First-principles data

formula  space group  case  method  remark  result
OH-covered a-SiO$_2$ with 4.1 OH nm⁻²  -  reaction O-H* + (O)2AlEt* → (O)3Al* + C2H6 (later ligand exchange; following O-H* + AlEt3 → O-AlEt2* + C2H6 and then O-H* + O-AlEt2* → (O)2AlEt* + C2H6; the grafted Al is bonded to two O of the surface), 1.45 nm² surface cell  rev-vdW-DF2//r2SCAN+rVV10  r2SCAN+rVV10 missed its lab check on barriers; may be largely strain; one patch of a glass that a learned potential made  forward activation energy 1.38 eV
m-hafnium dioxide  -  F$_{\mathrm{O}}$ center, charge 0, spin 1/2, on the O site with 3 Hf at a mean 2.08 Å, about C1 symmetry, nucleus: O with 4 Hf at 2.12 to 2.28 Å, 2.13 Å from the atom with the most spin  DFT-HSE06  -  smallest-magnitude principal value of the ¹⁷O hyperfine tensor 2.35 MHz; oxygen-17 hyperfine interaction tensor eigenvalue with the middle absolute value 3.64 MHz; principal component of A(¹⁷O) with the largest absolute value -18.4 MHz; core correction A$_{1c}$ to the ¹⁷O Fermi-contact hyperfine coupling 4.17 MHz
the reaction HCN* → CN* + H* on Al/Ir-terminated IrAl(110)  -  -  rev-vdW-DF2  this method missed its lab check  activation energy from the adsorbed reactant 0.90 eV; E$_{TS}$ relative to the gas-phase reactant -0.35 eV
W(110) (clean surface)  -  reaction MoOCl4 → MoOCl3* + Cl* at a full inhibitor layer of trimethoxy(propyl)silane (bound by Si(nPr)(OMe)3 → SiC5H13O2* + CH2O* + ½ H2; 2.0 per nm²), 1.48 nm² supercell  r2SCAN+rVV10  the inhibitors move aside, over an unknown barrier  TS bond length of the reacting Mo–Cl pair 2.68 Å; TS bond length of the reacting Cl–W pair 4.07 Å
model 2 of the polar SiO$_2$/4H-SiC interfaces  -  C atom (bonded to 4 Si at 1.74 to 1.84 Å; 2.2 Å from the defect's centre; 1.8 Å into the 4H-SiC from the interface at the Si face (0001) of 4H-SiC) at a C dangling bond (backed by three Si, a C adatom over a second-layer C) (charge 0; spin moment 1 μB; 0.4 Å into the amorphous SiO2 from the interface at the Si face (0001) of 4H-SiC) in a stack  DFT-HSE06  one small model of the interface  IAO partial charge on C in the ground state -1.10 e
Hf5Sn3  P63/mcm  r2SCAN structure  LAK + Boltzmann transport with a constant mean free path  not checked against measurements  transverse Lorentz-force magnetoresistance Δρ/ρ (mean over three axes, B × MFP = 100 T nm) 2.4 %; transverse Lorentz-force magnetoresistance Δρ/ρ (mean over three axes, B × MFP = 1000 T nm) 47 %; orbital LMR at B × MFP = 100 T nm (mean of three axes) 0.99 %; orbital LMR at B × MFP = 1000 T nm (mean of three axes) 15 %
amorphous phase of Si$_4$O$_5$N$_2$  -  reaction Si-O + HF → Si-F + H-O of one molecule with one Si-O bond, site selected for a low-energy activated complex, Si–O distance 1.64 Å, first shell of 3 O and 1 N for the attacked Si and 2 Si for the leaving O, Si–O–Si = 94°  rev-vdW-DF2 on r2SCAN+rVV10 geometries  barely checked against measurements; a learned potential made the glass; probably about 0.2 eV too low, to judge by coupled cluster on molecules  transition state energy E$_{TS}$ (referenced to the free gas and pristine glass) 0.13 eV; energy barrier relative to the most stable pre-reaction complex at the bond 0.59 eV
CH$_3$CH$_2$CH* on the Ni-terminated δ-Ni$_2$Si(100) surface (axes b < a < c)  -  -  rev-vdW-DF2  -  q$_{ads}$ (Bader) -0.75 e; adsorption-induced work function change at a coverage of one adsorbate per 1.05 nm² -0.25 eV; maximum harmonic vibrational wavenumber of the adsorbate 3005 cm^-1
InGaZnO$_4$ (amorphous)  -  Ga atom (neighbours O at 1.83, 1.83 and 1.88 Å; H at 1.55 Å; nearest metal Zn at 2.90 Å; 1.55 Å from the defect) at an O vacancy holding one H (charge -1; as H on metal; the missing O was bonded to 1 In, 1 Ga and 2 Zn; nearest metals Ga at 2.0 Å, In at 2.1 Å, Zn at 2.3 Å, Zn at 2.4 Å and In at 3.6 Å)  HSE06 on r2SCAN geometries  such values missed their lab check; a learned potential made the glass; it may ionize in a larger cell; metals trap two of the electrons, and in HSE06 such forms are almost never as stable as charge +1  C_Q (e²qQ/h) of ⁷¹Ga -27.6 MHz; η$_Q$ 0.07
180° domain wall on (010) in polar orthorhombic (Pca21) Hf$_{0.875}$Ti$_{0.125}$O$_2$  -  inverted tetragonal order, polar layers lined up across the wall, wall region of Pbca type, single disorder realization, 168 sites  r2SCAN+rVV10  -  l$_{av}$(Hf), domain interior 2.140 Å; l$_{av}$(Ti), domain interior 2.073 Å; average bond length of Hf at the domain wall 2.140 Å
the reaction Ta(NH2)I4* → Ta(NH2)I3* + I* on N-terminated ε-TaN(10-11)  -  -  harmonic transition-state theory on optB88-vdW//rev-vdW-DF2  the same calculation in rev-vdW-DF2 missed its lab check on barriers; the barrier may be far too high, as the path may not begin at the reactant's lowest pose  decadic logarithm of the forward rate coefficient in s⁻¹ at 200 °C 5.3; decadic logarithm of the forward rate coefficient in s⁻¹ at 300 °C 6.5; decadic logarithm of the forward rate coefficient in s⁻¹ at 400 °C 7.3; log10 of the reverse rate coefficient in s⁻¹ per surface site at 300 °C, for unit coverages of the reacting species -4.8
Mo(110), with half a layer of O in threefold hollows (2×1)  -  surface Mo atom (bonded to 2 O and 10 Mo, and to F of the adsorbate; 1.2 Å below the adsorbate-free surface's top heavy atom; one of 2 alike) beside reacted MoF6 (split into F4Mo (on Mo and O) and 2 × F (on Mo)), coverage 0.89 per nm²  PBEsol ΔSCF on r2SCAN+rVV10 geometries  its lab check passed, but had no case like this; other products may be lower  Mo 3d5/2 core-level binding energy (CLBE, Fermi-level reference, aligned to one measured peak) 228.34 eV; XPS chemical shift of Mo 3d5/2 from the substrate component 0.45 eV
(2×2)-O/Ru(0001) (0.25 ML, hcp hollow)  -  O atom (bonded to C, and to Ru of the surface) of intact adsorbed benzaldehyde, adsorbed at a surface density of 0.99 × 10¹⁴ per cm²  r2SCAN ΔSCF on r2SCAN+rVV10 geometries  its lab check passed, but had no case like this; a bond of the surface opens  O 1s core-level binding energy (CLBE, Fermi-level reference, aligned to one measured peak) 530.32 eV
β-Si3N4(0001) with 6.0 NH2 and 6.0 NH per nm²  -  etch step (*N)2(*NH)Zr(NH2) + HCl(g) → (*N)2(*NH)ZrCl + NH3(g) (HCl replacing NH2; Zr in place of the reacting Si atom; the site also has a dative bond to *NH), 1.50 nm² cell  transition-state theory on RPBE//r2SCAN+rVV10  r2SCAN+rVV10 missed its lab check on barriers; a barrierless path may exist; a higher saddle may lie on the way; the products lie above the transition state; the saddle covers only a later part of the step; the saddle may be that of another motion  log10 of the barrier-crossing rate constant in s⁻¹ from the path's initial state at 25 °C 9.9; log10 of the barrier-crossing rate constant in s⁻¹ from the path's initial state at 250 °C 11.2; log10 of the barrier-crossing rate constant in s⁻¹ from the path's initial state at 600 °C 11.9
Si (elemental silicon)  -  B$_{\mathrm{Si}}$-Si$_{\mathrm{i}}$ complex, most stable geometry for each charge state  DFT-HSE06  -  trace of the relaxation volume tensor for q = -1, E$_F$ at the VBM 1.1 Å³; relaxation volume in charge state -1 with the Fermi level at the conduction band minimum 3.9 Å³; lowest (most negative or least positive) strain derivative of the formation energy among defect orientations, (001) biaxial tension, charge state -1, Fermi level at the valence band maximum -43 meV/%; upper bound over defect orientations of the formation energy change per unit tensile biaxial strain in the (001) plane, charge -1, Fermi level at VBM 9 meV/%; strain derivative of the defect formation energy for uniaxial stress along [110] (tensile strain positive), charge state -1, E$_F$ at the VBM, minimum over defect orientations -111 meV/%; max ∂E$_{form}$/∂ε for [110] uniaxial stress, tension positive, maximum taken over orientations, charge state q = -1, ε$_F$ = VBM 74 meV/%
Mo_6 on single-layer MoTe$_2$  -  lowest-energy structure found, unreacted with the surface  HSE06+D3(BJ)//r2SCAN+rVV10  the same calculation in r2SCAN+rVV10 missed its lab check; rests on an intact structure that is metastable against reacting with the surface; the program warned about an electronic state  E$_{bind}$ per atom, free-atom reference (positive = stable) 3.26 eV; E_4 + E_2 − E$_N$ (adsorbed clusters, N the total number of atoms) 3.97 eV
gas-phase dissociative electron attachment e⁻ + BH(NHMe)2 → BH(NHMe)⁻ + NHMe  -  -  B2GP-PLYP-D3(BJ)//ωB97X-D3(BJ)  not checked against measurements  thermochemical threshold at 0 K 5.35 eV
non-crystalline Ga-Zn oxide of metal composition Ga:Zn = 1:1  -  O atom (bonded to 1 Ga and 2 Zn at 1.80 to 1.95 Å), quenched structure 2, no defects  HSE06 on r2SCAN geometries  such values missed their lab check; a learned potential made the glass  ¹⁷O quadrupole coupling C_Q (eQV_zz/h) 4.45 MHz
polar Pca2₁ phase of HfO$_2$ with 6.25 cat.% Gd and compensating vacancies on 1.56% of O sites  -  (111) film, biaxial strain ε = -1%, one quasi-random cation arrangement in a Hf$_{30}$Gd$_2$O$_{63}$ cell  DFT (LDA)  not checked against measurements; 4f levels left out  calculated bandgap (counting any defect levels) 3.32 eV
the gas-phase reaction GeMe(OH)3 → GeMe(OH)2 + OH  -  -  a collision-limit estimate on PBE0-D3(BJ)  not checked against measurements  maximum possible log10 k∞ at 200 °C, k∞ in s⁻¹ -28.8; maximum possible log10 k∞ at 300 °C, k∞ in s⁻¹ -20.5; maximum possible log10 k∞ at 400 °C, k∞ in s⁻¹ -14.7
isolated neutral Co–As atom pair  -  state: lowest found, energy reference: free atoms  scalar-relativistic LDA  not checked against measurements  interaction energy at a separation of 1.2 Å 32.36 eV; interaction energy at a separation of 1.3 Å 17.93 eV; interaction energy at a separation of 1.4 Å 9.002 eV; interaction energy at a separation of 1.5 Å 3.461 eV; interaction energy at a separation of 1.6 Å 0.079 eV; interaction energy at a separation of 1.8 Å -2.971 eV
Cu(111) (clean surface)  -  reaction [C2F3O2]* + HfCl4 → Cl* + [C2F3O2]HfCl3* at a full inhibitor layer of CF3COOH (bound by CF3COOH → C2O2F3* + ½ H2; 6.1 per nm²), 1.48 nm² supercell  optB88-vdW//r2SCAN+rVV10  not checked against measurements; a chelated product may be lower  ΔE, separated reactants → adsorbed products -0.33 eV
dissociative electron attachment to gas-phase CF3OCHF2 producing CF3O⁻ and CHF2  -  parent molecule: difluoromethyl trifluoromethyl ether  r2SCAN-D4//ωB97X-D3(BJ)  not checked against measurements  thermochemical threshold at 0 K -0.18 eV
O-site vacancy in the amorphous phase of In$_2$O$_3$  -  180-atom cell, configuration 3  HISS  a learned potential made the glass; not checked against measurements  E$_{CBM}$ − ε(+2/0), each charge state in its own ground-state site -0.33 eV